Within DFT-r2SCAN, a Ga atom (bonded to 4 O; 3.04 Å from the defect) at interstitial H (charge +1; as a hydroxyl; nearest metals In at 2.3 Å, Zn at 2.4 Å, Zn at 2.4 Å, Ga at 2.7 Å and In at 2.8 Å) in a-InGaZnO4 (cooling rate 3 K/ps) (remark: not checked against measurements; a learned potential made the glass; includes a lasting rearrangement of the glass; without the cell's charged background, about 0.2 eV higher per unit of positive charge; with the core hole its sign may differ) is found to have an initial-state Ga 1s core-level shift (CLS) from the mean Ga binding energy in the defect-free film of 0.08 eV and a defect-induced initial-state shift in the Ga 1s binding energy of the same atom of 0.02 eV.